DFT results

The band of the O-H stretch of weakly hydrogen-bonded OH bonded to three La (the lower in wavenumber of 2 such; one mode per cell) at the reacting site after the step O-HfCl3* + H2O → O-HfCl2(OH)* + HCl (earlier: HfCl4 binds at O-H and loses Cl as HCl) on hydroxylated hexagonal La2O3(0001), with 10.0 OH per nm² (1.2 nm² cell) was studied in GGA-PBEsol (remark: one of several forms of this termination; the product may have lower forms), where its mean bond distance of the stretching bonds equals 0.985 Å.

the first intermediate in the aqueous cleavage of the Si-O bond of SiF3-OZr(OH)3 (a cluster model of a silicate of Zr) by water (3 further explicit waters, in pure water, associative path; at this point: adduct) was studied in B3LYP-D4/C-PCM, where its Si–O(leaving group) distance equals 1.636 Å.